| Formula | Space group | System | Method | Remark | Result |
|---|---|---|---|---|---|
| Mo ad-cluster of 2 atoms on Cu(100) | - | lowest form found, unreacted with the surface | GGA-PBEsol | the same calculation in r2SCAN+rVV10 missed its lab check | island binding energy per atom with respect to well-separated adatoms (> 0 if bound) 1.68 eV; ΔE for detaching one adatom to infinite separation on the surface 3.37 eV; E_f/atom, referenced to the bulk metal 2.28 eV; binding energy per atom relative to free atoms (positive = bound) 4.84 eV |
| Cl substituting for Sc at the Σ3 (112)[1-10] symmetric tilt grain boundary in L12 Al3Sc | - | 0.61 solute atoms per nm² | GGA-PBEsol | not checked against measurements | lowest segregation energy relative to the same kind of site in bulk Al3Sc (negative if bound) -1.60 eV |
| cubic silicon (Si) | Fd-3m, no. 227 | perfect 60° dislocation, Burgers vector 1/2⟨110⟩, line along ⟨110⟩, glide plane (111), core structure: glide set, with a 5/7 ring and its core atoms paired along the line, dipole array with cores 18 Å apart | r2SCAN meta-GGA | the same calculation in HSE06 missed its lab check | highest occupied electronic state referenced to the bulk valence band edge (bulk E_g = 0.77 eV) 0.20 eV; lowest unoccupied level relative to the bulk VBM (bulk band gap 0.77 eV) 0.34 eV |
| clean (111) facet of Cu2O | - | ordered monolayer of the carboxylic acid C13H10O2 (R-COOH → RCOO* + H*, R = biphenyl-4-yl, H* on a surface anion), 4.84 molecules per nm², 3 per cell | rev-vdW-DF2 | this kind of calculation missed its lab check; such tilts were far too large; a non-stoichiometric surface may be more stable; not every molecule is bonded to the surface; protons moved, so the layer isn't quite the equation's product; includes a rearrangement of the surface | mean θ_tilt (tail axis to surface normal) 15.3 ° |
| non-crystalline InGaZnO4 | - | Ga atom (bonded to 4 O; 3.37 Å from the defect) at an O vacancy (charge 0; the missing O was bonded to 2 In and 1 Zn; nearest metals In at 1.7 Å, In at 2.0 Å, Zn at 2.6 Å, Ga at 3.4 Å and Ga at 3.7 Å) | r2SCAN meta-GGA | such values missed their lab check; a learned potential made the glass | gallium-71 quadrupolar coupling C_Q -13.8 MHz; EFG tensor asymmetry 0.80 |
| α-silicon nitride | - | Mn_{Si} defect, on the 6c site with 4 N neighbours at a mean 1.74 Å | DD-RSH-CAM | this charge state isn't settled | Mn–N nearest-neighbour bond length for charge +3 1.79 angstrom; off-center displacement of Mn (charge state +3) 0.20 angstrom; Mn–N nearest-neighbour bond length for charge +1 1.79 angstrom; off-center displacement of Mn (charge state +1) 0.16 angstrom; Mn–N nearest-neighbour bond length for charge 0 1.78 angstrom; off-center displacement of Mn (charge state 0) 0.14 angstrom |
| monoclinic HfO2(-111) hydroxylated to 2.3 bridged and 2.3 terminal OH groups/nm² | - | F atom (bonded to Mo; F-Mo 1.86 Å) of intact adsorbed MoF6, coverage 0.76 per nm² | r2SCAN+rVV10 | partly dissociated, with a bond stretched by over 18% | height relative to the topmost heavy atom of the surface before adsorption 2.2 angstrom |
| gaseous GaMe(OH)2 | - | name: dihydroxo(methyl)gallium | binary-encounter-Bethe (BEB) theory on Hartree-Fock orbitals with an ωB97M-V threshold | not checked against measurements | k_iz (Maxwellian, T_e = 2 eV) 9.3e-17 m³/s; k_iz (Maxwellian, T_e = 3 eV) 1e-15 m³/s; k_iz (Maxwellian, T_e = 5 eV) 8.3e-15 m³/s; k_iz (Maxwellian, T_e = 10 eV) 5.1e-14 m³/s |
| α-Al2O3 | R-3c | Er on Al's site, neutral, 1e20 defects/cm³, 300 K, relaxation-time approximation | r2SCAN + T-matrix and Boltzmann transport | this method missed its lab check; may not be converged in the phonon mesh | 50% accumulation frequency of the lattice thermal conductivity 5.6 THz; phonon MFP at 50% thermal conductivity accumulation 27 nm |
| amorphous 3:1:1 indium-gallium-zinc oxide | - | O vacancy holding one H (charge 0; as H on metal; the missing O was bonded to 3 In and 1 Ga; nearest metals Ga at 1.6 Å, In at 2.3 Å, In at 2.5 Å, In at 3.6 Å and Ga at 3.8 Å) | r2SCAN meta-GGA | not checked against measurements; a learned potential made the glass; it may ionize in a larger cell; this form is never the stable one in HSE06 | standard deviation of the full EPR spectrum due to In, Ga and H hyperfine splittings 142.4 mT; root-mean-square width of the entire electron spin resonance spectrum arising from indium, gallium and hydrogen hyperfine interactions (neglecting the nucleus that broadens it most) 32.9 mT; effective fraction of the ~170-atom cell over which the spin is delocalised (participation ratio) 0.030 |
| bare Co(0001) | - | C atom (in C4H9S; bonded to 2 H and 2 C; one of 2 alike) of reacted BuSH (split into C4H9S (on Co) and H (on Co)), coverage 1.19 per nm² | r2SCAN ΔSCF on r2SCAN+rVV10 geometries | its lab check passed, but had no case like this; other products may be lower; the hole is probably overscreened in this small cell | C 1s core-level binding energy (CLBE, Fermi-level reference, aligned to one measured peak) 284.65 eV |
| single H atom inserted into amorphous WN | - | in one cell, at the highest saddle of the easiest endless path, with nearby atoms W 1.76, W 1.79, W 1.84, N 2.00 Å away | r2SCAN meta-GGA | a learned potential made the glass | Bader charge Q_B of hydrogen -0.42 e; estimated hydrogen partial volume v_H 1.6 Å3; max. host atom displacement (W moves most) 0.14 angstrom |
| gas-phase dissociative electron attachment e⁻ + RhMeCl2 → RhMeCl + Cl⁻ | - | - | r2SCAN-D4//ωB97X-D3(BJ) | not checked against measurements; a ground state's spin is unsure | thermodynamic threshold (T = 0 K) -0.19 eV |
| amorphous 10:1:1 indium-gallium-zinc oxide | - | O atom (neighbours In at 2.07 Å (which has 5 O), In at 2.12 Å (5 O), In at 2.16 Å (5 O); 2.6 Å from the defect) at an O vacancy (charge +2; the missing O was bonded to 3 In and 1 Zn; nearest metals Zn at 2.3 Å, In at 2.3 Å, In at 2.4 Å, In at 2.7 Å and Zn at 3.1 Å), 1 eV broadening, energy scale calibrated to ZnO's measured peak | r2SCAN with half a core hole | not checked against measurements; a learned potential made the glass | O K-edge absorption cross section at the 1st of 2 peaks 1.30 Mb; O K-edge absorption cross section at the 2nd of 2 peaks 0.74 Mb |
| amorphous 1:1:2 indium-gallium-zinc oxide | - | O atom (bonded to 1 In, 1 Ga and 2 Zn; 3.44 Å from the defect) at an O vacancy holding two H (charge 0; as two H on metals; the missing O was bonded to 3 In and 1 Zn; nearest metals In at 2.1 Å, Zn at 2.3 Å, In at 2.5 Å, In at 2.6 Å and Zn at 3.4 Å) | r2SCAN meta-GGA | such values missed their lab check; a learned potential made the glass; includes a lasting rearrangement of the glass | C_Q(¹⁷O) 1.91 MHz; EFG tensor asymmetry 0.49 |
| gas-phase dissociative ionization e⁻ + SiMe2Br2 → SiMe2Br + Br⁺ + 2 e⁻ | - | - | B2GP-PLYP-D3(BJ)//ωB97X-D3(BJ) | not checked against measurements | thermodynamic threshold (T = 0 K) 15.78 eV |
| gas-phase reaction Ru(dmap)3 → Ru(dmap)2 + dmap | - | dmap: 1-dimethylamino-2-propoxo | a collision-limit estimate on ωB97M(2)//PBE0-D3(BJ) | not checked against measurements; a ground state's spin is unsure | upper-limit estimate of log10(k_∞ / s⁻¹) at T = 200 °C -10.4; upper-limit estimate of log10(k_∞ / s⁻¹) at T = 300 °C -4.7; upper-limit estimate of log10(k_∞ / s⁻¹) at T = 400 °C -0.7 |
| a 5-atom Sn cluster on Mo(110) | - | lowest form found, unreacted with the surface | r2SCAN+rVV10 | this method missed its lab check | island binding energy per atom with respect to well-separated adatoms (> 0 if bound) 0.09 eV; ΔE for detaching one adatom to infinite separation on the surface -0.04 eV; binding energy per atom relative to free atoms (positive = bound) 4.74 eV; dissociation energy into adsorbed 3-atom and 2-atom clusters -0.08 eV |
| the gas-phase reaction NbF4(NEt2) → NbF4 + NEt2 | - | - | PBE0-D3(BJ) | - | initial-state Nb-N bond length for the ligand that is lost 1.903 angstrom; sum of Wiberg-Mayer bond orders to the leaving ligand 1.19; reciprocal of the compliance constant of the bond that breaks 415 N/m; q_Bader(leaving ligand) in the reactant -0.29 e; non-ZPE-corrected dissociation energy to fragments in their unrelaxed geometries 408 kJ mol⁻¹ |
| polar orthorhombic (Pca21) ZrO2 | - | (111) film at -3% biaxial strain, single domain, axis 1 the long one and 3 along the polarization as counted from fluorite | DFT-LDA | not checked against measurements | effective piezoelectric coefficient d33,f of a clamped film along the film normal -4.16 pm/V |
| tetragonal Pd5ZnSe | P4/mmm, no. 123 | r2SCAN structure | HSE06 + Boltzmann transport with a constant mean free path | the same calculation in r2SCAN missed its lab check | n_H(295 K) from the magnitude of the mean Hall coefficient 1.03 ×10²² cm⁻³; Hall mobility per nm of mean free path at 295 K 1.94 cm²/Vs |
| the gas-phase dissociative ionization e⁻ + InMe2F → InMe2⁺ + F + 2 e⁻ | - | - | B2GP-PLYP-D3(BJ)//ωB97X-D3(BJ) | not checked against measurements | thermodynamic threshold (T = 0 K) 10.97 eV |
| aqueous SiF3-OSi(OH)3 + H2F3⁻ reaction (Si–O cleavage, SiO2 cluster model) | - | 3 further explicit waters, etchant at 1 mol/L, associative path | ωB97M-V/C-PCM//B3LYP-D4 | this method missed its lab check; in ωB97M-V/SMD it lies below a neighboring minimum, so is no barrier from that side | ΔG‡ for H transfer via TS3 measured from the separated reactants at 25 °C -10.1 kJ mol⁻¹ |
| tetragonal (P42/nmc) Hf0.5Zr0.5O2 with Gd on 6.25% of the cation sites and compensating vacancies on 1.56% of the O sites | - | clamped to the polar phase's (111) plane at +2% biaxial strain, in its own lowest orientation, one quasi-random Hf15Zr15Gd2O63 cell | r2SCAN+rVV10 | the tetragonal cell is distorted, and is tetragonal only on average | ECN of Gd 7.6; mean bond distance of Gd to its bonded neighbours 2.357 angstrom; ECN of Hf 6.2; mean bond distance of Hf to its bonded neighbours 2.115 angstrom; ECN of Zr 6.6; mean bond distance of Zr to its bonded neighbours 2.158 angstrom |